Within rev-vdW-DF2, CNH2 adsorbed on Al/Rh-terminated RhAl(110) is found to have a Bader charge on the adsorbate (net) of -0.21 e, an adsorption-induced work function shift Δφ for a surface area of 1.01 nm² per adsorbate of -0.91 eV and a top harmonic vibrational frequency of the adsorbed species of 3484 cm⁻¹.
Within rev-vdW-DF2, Sc(cyclo[CCHCHCHCH]) adsorbed on Al/Sc-terminated Al3Sc(111) is found to have a Bader charge on the adsorbate (net) of -0.14 e, an adsorption-induced work function shift Δφ for a surface area of 1.16 nm² per adsorbate of -0.85 eV and a top harmonic vibrational frequency of the adsorbed species of 3127 cm⁻¹.
La(iPrCp)3 adsorbed on bare Cu(111) (coverage 0.67 per nm², intact) was studied in r2SCAN+rVV10, where its Bader charge on the adsorbate (net, positive for electron loss) equals 0.02 e and its ΔWF on adsorption equals -1.16 eV.
O3 on the hydroxylated (111) surface of cubic bixbyite Y2O3, 3.1 bridging OH nm⁻² (0.52 intact molecules per nm²) was studied in r2SCAN+rVV10 (remark: the gap nearly closes, so it's sensitive to the cell and method), where its Bader charge on the adsorbate (net, positive for electron loss) equals -0.89 e, its adsorption-induced change in vacuum level, ΔE_vac equals 0.33 eV and its absolute net spin population of the adsorbate from Hirshfeld analysis equals 0.94 μB.
H2S/α-cristobalite SiO2(101) with 4.9 NH2 nm⁻² (0.61 intact molecules per nm²) was studied in r2SCAN+rVV10 (remark: the surface is metastable, as it has a lower form), where its Bader charge on the adsorbate (net, positive for electron loss) equals -0.02 e and its adsorption-induced change in vacuum level, ΔE_vac equals 0.35 eV.
SiHCl2 on Si-terminated tetragonal MoSi2(112) with 19.4 preadsorbed Mo atoms per nm² (cell cross-section 1.24 nm^2) was studied in rev-vdW-DF2 (remark: a pose with a barely broken bond is lower; an adsorbed state may be short-lived), where its Bader charge on the adsorbate (net) equals -0.79 e, its adsorption-induced work function shift Δφ equals 0.13 eV and its top harmonic vibrational frequency of the adsorbed species equals 1440 cm⁻¹.
the Ir(CH2CCH2)/Ir(111) adsorption system was studied in rev-vdW-DF2, where its Bader charge on the adsorbate (net) equals -0.12 e, its adsorption-induced work function shift Δφ for a surface area of 1.03 nm² per adsorbate equals -0.80 eV and its top harmonic vibrational frequency of the adsorbed species equals 3044 cm⁻¹.
PF3 adsorbed on Co/Si-terminated CoSi(100) precovered with 15.4 Si per nm² (1.17 nm² cell) was studied in rev-vdW-DF2, where its Bader charge on the adsorbate (net) equals -0.76 e, its adsorption-induced work function shift Δφ equals 0.50 eV and its top harmonic vibrational frequency of the adsorbed species equals 760 cm⁻¹.
Within r2SCAN+rVV10, H2S adsorbed at a fluorinated α-Al2O3(1-102) surface carrying 8.2 singly coordinated and 8.2 bridging F atoms per nm² (0.82 intact molecules per nm²) (remark: the surface is metastable, as it has a lower form; a bond of the surface opens) is found to have a Bader charge on the adsorbate (net, positive for electron loss) of 0.11 e and an adsorption-induced change in vacuum level, ΔE_vac of -1.39 eV.
Within r2SCAN+rVV10, CH2 adsorbed on hydroxylated anatase TiO2(001) with 4.7 × 10¹⁴ terminal OH per cm² (0.78 intact molecules per nm²) (remark: the real surface's reconstruction is left out; at best metastable, as a reacted form is lower in r2SCAN+rVV10) is found to have a Bader charge on the adsorbate (net, positive for electron loss) of 0.24 e, an adsorption-induced change in vacuum level, ΔE_vac of -0.27 eV and an absolute net spin population of the adsorbate from Hirshfeld analysis of 0.00 μB.
Within r2SCAN+rVV10, HfCl4 on OH/H-terminated Ge(100)-(2×1), one of each per dimer, with the OH groups all on one side of the dimer row (0.78 intact molecules per nm²) (remark: at best metastable, as a reacted form is lower in r2SCAN+rVV10) is found to have a Bader charge on the adsorbate (net, positive for electron loss) of -0.10 e and an adsorption-induced change in vacuum level, ΔE_vac of 1.19 eV.
H2O adsorbed on bare Mo(110) (coverage 0.89 per nm², intact) was studied in r2SCAN+rVV10 (remark: at best metastable, as a reacted form is lower in r2SCAN+rVV10), where its Bader charge on the adsorbate (net, positive for electron loss) equals -0.01 e and its ΔWF on adsorption equals -0.51 eV.
N2O(ads) on clean Rh(111) (1.01 intact molecules per nm²) was studied in r2SCAN+rVV10 (remark: at best metastable, as a reacted form is lower in r2SCAN+rVV10), where its Bader charge on the adsorbate (net, positive for electron loss) equals -0.67 e and its ΔWF on adsorption equals 0.41 eV.
Within rev-vdW-DF2, SiI adsorbed on Ni-terminated δ-Ni2Si(100) (axes b < a < c) (remark: a bond is so stretched that an adsorbate may be little more than its pieces) is found to have a Bader charge on the adsorbate (net) of 0.27 e, an adsorption-induced work function shift Δφ for a surface area of 1.05 nm² per adsorbate of -0.01 eV and a top harmonic vibrational frequency of the adsorbed species of 323 cm⁻¹.
SiH on CsCl-type RuSi(110) terminated by both Ru and Si was studied in rev-vdW-DF2, where its Bader charge on the adsorbate (net) equals 0.42 e, its adsorption-induced work function shift Δφ for a surface area of 0.97 nm² per adsorbate equals -0.25 eV and its top harmonic vibrational frequency of the adsorbed species equals 2070 cm⁻¹.
Within r2SCAN+rVV10, SiMe2Cl2 adsorbed on bare RuAl(110) (1.00 intact molecules per nm²) (remark: at best metastable, as a reacted form is lower in r2SCAN+rVV10) is found to have a Bader charge on the adsorbate (net, positive for electron loss) of -0.02 e and a ΔWF on adsorption of -1.42 eV.
InMe3 adsorbed on bare monoclinic HfO2(-111) (coverage 0.76 per nm², intact) was studied in r2SCAN+rVV10, where its Bader charge on the adsorbate (net, positive for electron loss) equals 0.01 e and its adsorption-induced change in vacuum level, ΔE_vac equals -0.12 eV.
Within r2SCAN+rVV10, SF4 adsorbed on Cl-terminated Si(100)-(2×1) with one Cl per dimer atom (0.85 intact molecules per nm²) (remark: at best metastable, as a reacted form is lower in r2SCAN+rVV10) is found to have a Bader charge on the adsorbate (net, positive for electron loss) of -0.02 e and an adsorption-induced change in vacuum level, ΔE_vac of 0.21 eV.
MeOH adsorbed on bare Ru(0001) (coverage 0.99 per nm², intact) was studied in r2SCAN+rVV10, where its Bader charge on the adsorbate (net, positive for electron loss) equals 0.02 e and its ΔWF on adsorption equals -0.80 eV.
atomic Ni adsorbed on Al/Ni-terminated NiAl(110) precovered with 4.3 CN per nm² (cell cross-section 0.94 nm^2) was studied in rev-vdW-DF2 (remark: the search may have missed a lower arrangement of the layer), where its Bader charge on the adsorbate (net) equals 0.02 e, its adsorption-induced work function shift Δφ equals 0.04 eV and its top harmonic vibrational frequency of the adsorbed species equals 344 cm⁻¹.
Si2H6 adsorbate on an unpassivated Si0.5Ge0.5(100) substrate, p(2×2) buckled-dimer reconstruction (0.82 intact molecules per nm²) was studied in r2SCAN+rVV10 (remark: one random arrangement of the alloy; at best metastable, as a reacted form is lower in r2SCAN+rVV10; some Bader basins are ill defined), where its Bader charge on the adsorbate (net, positive for electron loss) equals -0.03 e.
Within rev-vdW-DF2, AlCl2 on the γ-TiAl(110) surface terminated by Al is found to have a Bader charge on the adsorbate (net) of -0.78 e, an adsorption-induced work function shift Δφ for a surface area of 1.37 nm² per adsorbate of 0.32 eV and a top harmonic vibrational frequency of the adsorbed species of 411 cm⁻¹.
SiBr on Si-terminated TiSi(210) (b < c < a setting) was studied in rev-vdW-DF2 (remark: some starts fell apart, so it may be short-lived), where its Bader charge on the adsorbate (net) equals -0.42 e, its adsorption-induced work function shift Δφ for a surface area of 0.97 nm² per adsorbate equals 0.11 eV and its top harmonic vibrational frequency of the adsorbed species equals 281 cm⁻¹.
O3 adsorbed on H-terminated 4H-SiC(0001), with one H on each top Si atom (1.02 intact molecules per nm²) was studied in r2SCAN+rVV10 (remark: at best metastable, as a reacted form is lower in r2SCAN+rVV10), where its Bader charge on the adsorbate (net, positive for electron loss) equals -0.06 e and its adsorption-induced change in vacuum level, ΔE_vac equals 0.04 eV.